First-principles data

| Formula | Case | Theory | Remark | Binding energy offset of the hafnium 4f7/2 photoemission peak from the substrate's own peak [eV] | Hf 4f7/2 BE shift from the substrate line (initial-state part only) [eV] | Final-state relaxation term in BE(Hf 4f7/2) − BE(substrate Hf 4f7/2) [eV] |
|---|---|---|---|---|---|---|
| hydroxylated monoclinic HfO2(-111), with 2.3 terminal OH and 2.3 bridging OH per nm² | surface Hf atom (bonded to 6 O, and to Br of the adsorbate; 1.9 Å below the adsorbate-free surface's top heavy atom) beside the adsorbed product of the step O-HfBr3* + H2O → O-HfBr2(OH)* + HBr (earlier: HfBr4 binds at O-H and loses Br as HBr), coverage 0.76 per nm² | r2SCAN ΔSCF on r2SCAN+rVV10 geometries | its lab check passed, but had no case like this; the product may have lower forms; less sure for a transition metal in a compound | 0.15 | 0.15 | 0.00 |